Compound & Space group & Case & Functional & Remark & Result \\
\hline
clean Si(001)-(2×1) surface & - & band of the rock of NH2 bonded to Si (one mode per cell) at the reacting site after the step NH3(g) → NH2* + H* (at the two atoms of one dimer (bare Si and bare Si)), simulation cell of 2.4 nm² & r2SCAN+rVV10 & not checked against measurements; the product may have lower forms & infrared band strength per cell for out-of-plane polarisation 0.0 km/mol \\
bare wz-ZnO(10-10) surface & - & reaction TiCl3* → TiCl2* + Cl* (further dissociation; following TiCl4 → TiCl3* + Cl*; the grafted Ti is bonded to two O of the surface), surface supercell of 1.34 nm² & r2SCAN+rVV10 & not checked against measurements & activation energy barrier (E$_a$) 0.34 eV; reverse activation energy 0.98 eV \\
antimony in place of an iridium atom in amorphous Ir$_{45}$Ta$_{55}$ & - & mean value over the sites sampled & PBEsol on r2SCAN geometries & not checked against measurements; a learned potential made the glass; only 2 sites gave a value & substitutional defect formation energy (bulk Sb and bulk Ir reservoirs) 1.48 eV \\
gaseous GaH3(PH3) & - & name: trihydrido(phosphine)gallium & G0W0@ωB97X-D3(BJ)//ωB97X-D3(BJ) & - & binding energy of occupied level 1, counted from the highest, with levels of like energy grouped 10.4 eV \\
Mn substituting for Si at the (101) twin boundary in MnP-type NiSi & - & 0.99 solute atoms per nm² & PBEsol + Landauer transport & the same calculation in r2SCAN missed its lab check on pure metals' clean boundaries; a lower structure may exist; what a magnetic solute adds depends strongly on the functional; may not be converged & solute-induced increase in specific grain boundary resistance 0.44 fΩ m²; Sharvin-corrected specific resistance 2.04 fΩ m²; mean reflection coefficient for electrons 56.4 %; specific Landauer conductance (per unit area) 0.2759 ×10¹⁵ S/m² \\
bare GaAs(110) & - & Ga atom (bonded to 3 C, and to As of the surface) of intact adsorbed GaEt3, coverage 0.74 per nm² & r2SCAN on r2SCAN+rVV10 geometries & at best metastable, as a reacted form is lower & Q$_{Bader}$ of Ga (ground state) 1.16 e; final-state Bader charge of Ga, including the core-hole charge 1.32 e; Bader electrons gained by the adsorbate upon core-hole creation (overestimates the charge transfer) 0.39 \\
H/Ge(111) at a coverage of one H on every top-layer Ge atom & - & etch step (*Ge)3Ge(OCH3) + H2O(g) → (*Ge)2Ge(OCH3)(OH) + *GeH (H2O breaking the Ge-Ge back bond), in-plane cell area of 1.25 nm² & r2SCAN+rVV10 & - & barrier ZPE correction (referenced to the adsorbed initial state) -0.14 eV; change in zero-point energy from the separated reactants to the transition state -0.07 eV; zero-point energy correction to the adsorption energy prior to reaction 0.06 eV; ZPE(product) − ZPE(separated reactants) -0.01 eV \\
bare cubic TaN(100), distorted & - & N atom (bonded to 2 C and Hf, and to Ta of the surface; N-C 1.47 Å, N-Hf 2.12 Å, N-surface Ta 2.35 Å) of intact adsorbed Hf(NMe2)4, coverage 0.65 per nm² & r2SCAN on r2SCAN+rVV10 geometries & the thin slab distorts; the surface is metastable, as it has a lower form; the hole is probably overscreened in this small cell & final-state Bader charge of N, including the core-hole charge -1.21 e; Bader electrons gained by the adsorbate upon core-hole creation (overestimates the charge transfer) 0.59 \\
amorphous ternary oxide containing indium and zinc in a mole ratio of 1 to 2 & - & Zn atom (bonded to 5 O; to 6 O without the defect; 2.29 Å from the defect) at an O vacancy with one H 2.9 Å away (charge -1; as H on metal; the missing O was bonded to 4 Zn; the metals nearest to the vacant site are Zn at 1.5 Å, Zn at 1.6 Å, Zn at 1.8 Å, Zn at 2.3 Å and Zn at 3.2 Å) & HSE06 on r2SCAN geometries & such values missed their lab check; a learned potential made the glass; it may ionize in a larger cell; metals trap two of the electrons, and in HSE06 such forms are almost never as stable as charge +1 & ⁶⁷Zn quadrupolar coupling constant C_Q -20.7 MHz \\
GaP (F-43m) with Te replacing 3.12% of the P atoms (7.7×10²⁰ cm⁻³) & - & periodic neutral impurities, r2SCAN lattice of the undoped host, spin-orbit coupling neglected & r²SCAN & not checked against measurements & energy of the L valley above the CBM (undoped) 0.184 eV; L-valley energy relative to the conduction band edge (doped minus undoped) 0.034 eV; CBM-referenced Gamma-valley energy of the dopant-free host 0.486 eV; change with doping in the energy of the zone-centre valley relative to the conduction band edge 0.032 eV \\
amorphous 1:4:1 indium-gallium-zinc oxide & - & Ga atom (with a share of the trapped electrons; neighbours O at 1.88, 1.95 and 1.97 Å; nearest metal In at 2.91 Å; 1.35 Å from the defect) at an O vacancy with one H 2.6 Å away (charge -1; as H on metal; the missing O was bonded to 1 In and 2 Ga; the metals nearest to the vacant site are Ga at 1.4 Å, In at 1.9 Å, Ga at 2.1 Å, Zn at 3.1 Å and Ga at 3.4 Å) & LAK on r2SCAN geometries & such values missed their lab check; a learned potential made the glass; metals trap two of the electrons, and in HSE06 such forms are almost never as stable as charge +1 & ⁷¹Ga quadrupolar coupling constant C_Q -22.8 MHz; η (EFG) 0.43 \\
Al$_7$InN$_8$ & Cm & Pt atom occupying an In lattice site (PtIn), atomically ordered alloy & G₀W₀@r2SCAN + r2SCAN relaxation energies & spin-orbit coupling matters here, and is left out; less sure for a partly filled d or f shell; an unsure finite-size correction; the host's gap may be too narrow; not converged with the cell's size; not checked against measurements & (2-/3-) level relative to the valence band maximum 4.38 eV \\
clean rutile GeO$_2$(110) surface & - & etch step *GeCl2 + HCl(g) → *GeCl2-Cl + H (on 1 O) (HCl splitting its H-Cl bond; once the site has reacted with 2 HCl), in-plane cell area of 1.07 nm² & HSE06-D3(BJ)//r2SCAN+rVV10 & not checked against measurements; sensitive to the slab's thickness & forward barrier from the adsorbed state 1.26 eV; transition-state energy minus the sum of the isolated reactant energies 0.73 eV; overall reaction barrier, taken as the greatest climb from any state to one after it 1.26 eV \\
wurtzite aluminium nitride & P6$_3$mc & B atom occupying an Al lattice site paired with a B atom occupying an Al lattice site (BAl–BAl), charge +1, spin 1/2, about C1 symmetry, nucleus: Al with 4 N at 1.87 to 1.94 Å, 1.94 Å from the atom with the most spin & PBEsol on HSE06 geometries & the isotropic part lacks core polarization & ²⁷Al Fermi contact coupling A$_{iso}$ -23.3 MHz; ²⁷Al anisotropic hyperfine constant b (A∥ = a + 2b) 0.69 MHz \\
the aqueous cleavage of the Si-N bond of Si(OH)3-NHSiF3 (a cluster model of silicon nitride) by water (helped by H3PO4) & - & 3 further explicit waters, etchant at 1 mol/L, associative path & LC-ωPBE-D3(BJ)/SMD//B3LYP-D4 & this method missed its lab check; in ωB97M-V/SMD it lies below a neighboring minimum, so is no barrier from that side & free energy of the hydrogen-transfer transition state TS2 with respect to the isolated reactants at 25 °C 51.5 kJ/mol; G$_{rel}$ of the 3rd TS (Si-N bond-breaking step, T = 25 °C, zero at isolated reactants) 47.3 kJ/mol \\
As_C at a C dangling-bond site backed by three Si atoms near the SiO$_2$/4H-SiC{0001} interface & - & 1.0 Å from the SiO$_2$/4H-SiC(000-1) C-face interface (interface 2), on the 4H-SiC side & HISS & one site in one model; shallow levels aren't counted & favored charge state with the Fermi energy at the 4H-SiC VBM 1 e; stable charge state at the CBM of 4H-SiC 0.00 e \\
Hf(NH$_3$)Cl$_3$(ads) → HfCl$_3$(ads) + NH$_3$(ads) on mixed-terminated (Hf/N) HfN(100) & - & - & optB88-vdW//rev-vdW-DF2 & the same calculation in rev-vdW-DF2 missed its lab check & activation barrier relative to the adsorbed reactant 0.54 eV \\
one Na atom on free-standing pristine monolayer WSe$_2$ in the 1H phase, under 2% biaxial tension & - & saddle-point geometry for through-sheet diffusion & r2SCAN+rVV10 & - & perpendicular distance from the mid-plane of the sheet 0.20 Å; net Bader charge of Na 0.78 e; atomic moment of sodium by Hirshfeld analysis 0.01 μB; total magnetisation 1 μB; shortest Na-W distance 2.45 Å; shortest Na-Se distance 2.46 Å \\
one adsorbed Al atom at a B-type step (triangular microfacet) of Al(111) with an alternating Al–W step edge & - & - & transition-state theory on PBEsol with r2SCAN+rVV10's prefactor & the same calculation in r2SCAN+rVV10 missed its lab check on barriers; the added element's arrangement is assumed & step-down hop rate per path at 25 °C 9.5e+10 s⁻¹ \\
gas-phase dissociative electron attachment e⁻ + CoH(cod) → Co(cod)⁻ + H & - & cod: 1,5-cyclooctadiene & r2SCAN-D4//ωB97X-D3(BJ) & not checked against measurements; a ground state's spin is unsure & thermodynamic energy threshold E$_{thr}$ at 0 K 2.32 eV \\
bulk crystalline PdCl$_2$ & Pnnm & etch reaction PdCl2(s) + 2 PMe3(g) → PdCl2(PMe3)2(g) & RPBE//r2SCAN+rVV10 & only r2SCAN+rVV10 has a lab check's verdict & overall energy of reaction per atom etched -2.39 eV \\
gaseous SiPh(OMe)3 & - & name: trimethoxy(phenyl)silane & G0W0@ωB97X-D3(BJ)//ωB97X-D3(BJ) & - & binding energy of occupied level 1, counted from the highest, with levels of like energy grouped 9.2 eV; binding energy of occupied level 2, counted from the highest, with levels of like energy grouped 10.5 eV; binding energy of occupied level 3, counted from the highest, with levels of like energy grouped 10.9 eV; binding energy of occupied level 4, counted from the highest, with levels of like energy grouped 11.4 eV; binding energy of occupied level 5, counted from the highest, with levels of like energy grouped 11.7 eV; binding energy of occupied level 6, counted from the highest, with levels of like energy grouped 12.1 eV \\
amorphous Al3O3N & - & reaction Al-O + H2 → Al-H + H-O of one molecule with one Al-O bond, at one 1.74 Å bond picked for a low transition state, with the attacked Al bonded to 3 O and 1 N, and the leaving O to 3 Al at angles of 117° and 126° to the bond & r2SCAN+rVV10 & a learned potential made the glass; other bonds change too; the attacked bond doesn't fully break & ZPVE contribution to the reaction energy ΔE$_r$ (w.r.t. the gas-phase reactant and guest-free glass) 0.28 eV \\
chlorinated α-Al2O3(0001), with 5.1 terminal Cl and 5.1 bridging OH per nm² & - & reaction O-H* + Ta(NMe2)5 → O-Ta(NMe2)4* + HNMe2 (first ligand exchange), 1.37 nm² cell & r2SCAN+rVV10 & - & ΔZPE of the activation barrier (from an intermediate) -0.06 eV; ZPE correction to the apparent activation barrier, measured from the separated reactants -0.01 eV; ZPE correction to the adsorption energy of the unreacted adsorbed state 0.00 eV \\